First-principles data

bare TiN(100) surface, reaction Ru(EtCp)(NC4H4) → C11H12NRu* + H* (by C-H scission, on the surface's metal atoms; Ru(EtCp)(NC4H4) = (ethylcyclopentadienyl)(pyrrolyl)ruthenium) at a full inhibitor layer of bis(dimethylamino)dimethylsilane (bound by SiMe2(NMe2)2 → SiC4H12N* + C2H6N*; 1.1 per nm²), 1.78 nm² supercell by r2SCAN+rVV10 (remark: not checked against measurements; an unconfirmed saddle; its electronic state is in doubt) → activation barrier (from the adsorbed state) 1.75 eV
bare Cu(110) surface, reaction Ru(tmm)(CO)3 → Ru(CO)3* + tmm* (Ru(tmm)(CO)3 = tricarbonyl(trimethylenemethane)ruthenium), 1.08 nm² supercell by optB88-vdW//r2SCAN+rVV10 (remark: r2SCAN+rVV10 missed its lab check on barriers; a higher saddle may lie on the way; crowded by its periodic images; the adsorbed molecule has a nearly broken bond) → activation barrier (from the adsorbed state) 0.30 eV
OCH3-terminated α-cristobalite SiO2(101) (4.9 OCH3/nm²), reaction OMe* + MoOCl4 → MoOCl4(OMe)* (bound by one of its O in the place of that OMe), 1.63 nm² supercell by ωB97M-V//r2SCAN+rVV10 (remark: r2SCAN+rVV10 missed its lab check on barriers; an unconfirmed saddle) → activation barrier (from the adsorbed state) 1.50 eV, transition-state energy (relative to the separated reactants) 0.69 eV
aminated monoclinic HfO2(001), with 3.8 bridging NH2 and 3.8 bridging OH per nm², reaction O-H* + Hf(NMe2)4 → O-Hf(NMe2)3* + HNMe2 (Hf(NMe2)4 = tetrakis(dimethylamido)hafnium), 1.06 nm² cell by optB88-vdW//r2SCAN+rVV10 (remark: r2SCAN+rVV10 missed its lab check on barriers; a lower path may exist; crowded by its periodic images; the slab has a lower form) → activation barrier (from the adsorbed state) 0.22 eV, transition-state energy (relative to the separated reactants) -1.15 eV
NH2/H-terminated Si(100)-(2×1) (one of each per dimer, all NH2 on the same side of the dimer row), reaction N-H* + HfCp(NMe2)3 → N-Hf(C5H5)(NMe2)2* + HNMe2 (HfCp(NMe2)3 = (cyclopentadienyl)tris(dimethylamido)hafnium), 1.18 nm² supercell by r2SCAN+rVV10 (remark: this method missed its lab check on barriers) → activation barrier (from the adsorbed state) 0.53 eV, transition-state energy (relative to the separated reactants) -0.24 eV